Formula & Symmetry & Case & Theory & Remark & Result \\
\hline
SnTiN$_{2}$ & R$\bar{3}$m, No. 166 & - & SevenNet-l3i5 (machine-learned potential) & - & elastic constant C11 318.2 GPa; elastic constant C12 114.6 GPa; elastic constant C13 78.79 GPa; elastic constant C33 254.2 GPa; elastic constant C44 -45.01 GPa \\
InAsAl$_{2}$N$_{4}$ & P$\bar{4}$2m, No. 111 & - & GGA-PBEsol & doubtful: the cell is unstable against strain in DFT & elastic constant C11 200.5 GPa; elastic constant C12 125.1 GPa; elastic constant C13 128.6 GPa; elastic constant C33 224.3 GPa; elastic constant C44 -186.2 GPa \\
AsBNP & P3m1, No. 156 & - & GGA-PBEsol & doubtful: the cell is unstable against strain in DFT & elastic constant C11 146.0 GPa; elastic constant C12 21.76 GPa; elastic constant C13 34.80 GPa; elastic constant C33 63.63 GPa; elastic constant C44 -27.55 GPa \\
ScInSn & F$\bar{4}$3m, No. 216 & - & GGA-PBE & doubtful: the cell is unstable against strain in DFT & elastic constant C11 26.98 GPa; elastic constant C12 52.16 GPa; elastic constant C44 -22.68 GPa \\
NaBiSe$_{2}$ & R3m, No. 160 & - & MACE-MPA-0 (machine-learned potential) & - & elastic constant C11 39.72 GPa; elastic constant C12 41.56 GPa; elastic constant C13 14.27 GPa; elastic constant C33 16.61 GPa; elastic constant C44 2.78 GPa \\
NbPdGe & P4/nmm, No. 129 & - & PET-MAD-S 1.6 (machine-learned potential) & - & elastic constant C11 174.4 GPa; elastic constant C12 167.7 GPa; elastic constant C13 96.88 GPa; elastic constant C33 321.4 GPa; elastic constant C44 -0.42 GPa \\
RuSi$_{2}$ & Fm$\bar{3}$m, No. 225 & lattice parameters set to CoSi$_{2}$ values & PET-MAD-S 1.6 (machine-learned potential) & - & elastic constant C11 409.7 GPa; elastic constant C12 364.0 GPa; elastic constant C44 -2.49 GPa \\
Ti & Im$\bar{3}$m, No. 229 & - & GFN1-xTB (tight binding) & doubtful: the cell is unstable against strain in DFT & elastic constant C11 105.5 GPa; elastic constant C12 147.7 GPa; elastic constant C44 92.31 GPa \\
SrCaZr2O6 & P4/mmm & - & MACE-MPA-0 (machine-learned potential) & - & elastic constant C11 319.0 GPa; elastic constant C12 80.89 GPa; elastic constant C13 77.76 GPa; elastic constant C33 322.0 GPa; elastic constant C44 -5.68 GPa \\
PbZnTe$_{2}$ & P$\bar{4}$m2, No. 115 & - & LDA & doubtful: the cell is unstable against strain in DFT & elastic constant C11 47.42 GPa; elastic constant C12 23.59 GPa; elastic constant C13 37.01 GPa; elastic constant C33 64.53 GPa; elastic constant C44 -22.37 GPa \\
MgPbSe$_{2}$ & R3m, No. 160 & - & MACE-MPA-0 (machine-learned potential) & - & elastic constant C11 45.74 GPa; elastic constant C12 28.09 GPa; elastic constant C13 22.21 GPa; elastic constant C33 63.73 GPa; elastic constant C44 -1.87 GPa \\
Ti$_{2}$Ni$_{2}$Cu$_{2}$Al$_{9}$ & P3m1, No. 156 & - & EAM (force field) & - & elastic constant C11 64.54 GPa; elastic constant C12 83.71 GPa; elastic constant C13 53.05 GPa; elastic constant C33 101.4 GPa; elastic constant C44 8.98 GPa \\
Fe$_{2}$CoNi & P4/mmm, No. 123 & - & PET-OMat-S (machine-learned potential) & - & elastic constant C11 167.4 GPa; elastic constant C12 190.1 GPa; elastic constant C13 134.6 GPa; elastic constant C33 231.7 GPa; elastic constant C44 98.43 GPa \\
AuVO$_{2}$ & R$\bar{3}$m, No. 166 & - & PET-OMat-S (machine-learned potential) & - & elastic constant C11 -0.39 GPa; elastic constant C12 288.4 GPa; elastic constant C13 0.95 GPa; elastic constant C33 23.69 GPa; elastic constant C44 2.45 GPa \\
CdPbS2 & P3m1 & - & PET-OMat-S (machine-learned potential) & doubtful: the cell is unstable against strain in DFT & elastic constant C11 50.76 GPa; elastic constant C12 29.34 GPa; elastic constant C13 30.69 GPa; elastic constant C33 57.06 GPa; elastic constant C44 -6.55 GPa \\
TaSiGeC & R3m, No. 160 & - & PET-OMAD-S (machine-learned potential) & - & elastic constant C11 163.2 GPa; elastic constant C12 96.91 GPa; elastic constant C13 139.2 GPa; elastic constant C33 212.4 GPa; elastic constant C44 -53.61 GPa \\